Calculated properties

Q: What does PBEsol on HSE06 geometries give for a complex of Zr on the Hf site and Ta on the Hf site in m-hafnium oxide (charge 0, spin 1/2, about C1 symmetry, nucleus: Zr with 7 O at 2.04 to 2.28 Å, part of the defect, 3.4 Å from the atom with the most spin)?
A: The N↑ − N↓ in the atom's Voronoi cell is 0.050 electrons.